First-principles data

Task: estimate the vdW-DF-C09 result for Ta2Rh (I4/mcm, tetragonal).
Answer: density of states within about 0.2 eV of the Fermi level 0.731 states/eV per atom

Q: What does PBEsol give for ZrCuIn2 (P4/mmm) (on the lattice of ZrAgIn2)?
A: The density of states within about 0.2 eV of the Fermi level is 0.390 states/eV per atom and the mean Fermi velocity is 5.598 10⁵ m/s.

Q: What does SCAN+rVV10 give for MgY2ScP (P4/mmm)?
A: The density of states within about 0.2 eV of the Fermi level is 0.942 states/eV per atom.

Task: estimate the rev-vdW-DF2 result for CaIr2Al3 (P4/mmm).
Answer: density of states within about 0.2 eV of the Fermi level 0.259 states/eV per atom, shear modulus (Hill average) 79.16 GPa, Young's modulus (Hill average) 193.9 GPa, elastic constant C11 251.7 GPa, elastic constant C12 56.37 GPa and elastic constant C13 72.63 GPa

Task: estimate the r²SCAN+SOC result for Ga5N2AsSb2 (Cm).
Answer: density of states within about 0.2 eV of the Fermi level 0.078 states/eV per atom

Q: What does PBEsol give for TaAl (P63/mmc, hexagonal)?
A: The density of states within about 0.2 eV of the Fermi level is 0.480 states/eV per atom, the mean Fermi velocity is 5.932 10⁵ m/s, the Drude plasma energy (mean over directions) is 5.435 eV, the Drude plasma energy (in the basal plane) is 6.172 eV, the Drude plasma energy (along c) is 3.526 eV and the resistivity times mean free path, ρλ (mean over directions) is 10.91 10⁻¹⁶ Ω m².

Task: estimate the optB88-vdW result for Fe5Sn (P-3m1).
Answer: density of states within about 0.2 eV of the Fermi level 0.797 states/eV per atom, spin polarisation near the Fermi level -26.72 % and largest spin moment on one atom 2.434 μB

Task: estimate the PBEsol+D3(BJ) result for GaBiSe4 (Cmmm, orthorhombic).
Answer: density of states within about 0.2 eV of the Fermi level 0.732 states/eV per atom